Calculated properties

r²SCAN+rVV10 gives Ti_Mo–H_ad complex in free-standing monolayer 2H-MoTe2 (remark: the same atoms are lower as another defect; not checked against measurements) an Eb (neutral pair from neutral constituents, energy cost of separating the pair) of 1.08 eV.
r²SCAN+rVV10 gives free-standing 2H-WSe2 monolayer containing Hf_W beside V_Se (remark: not checked against measurements) an Eb (neutral pair from neutral constituents, energy cost of separating the pair) of 0.13 eV.
r²SCAN+rVV10 predicts that Ti_W–H_ad complex in free-standing monolayer 2H-WS2 (remark: the same atoms are lower as another defect; not checked against measurements) has an Eb (neutral pair from neutral constituents, energy cost of separating the pair) of 1.60 eV.
rev-vdW-DF2 predicts that a vacancy of S beside a vacancy of S in the same plane in free-standing monolayer 2H-MoS2 (remark: not checked against measurements) has an Eb (neutral pair from neutral constituents, energy cost of separating the pair) of 0.04 eV.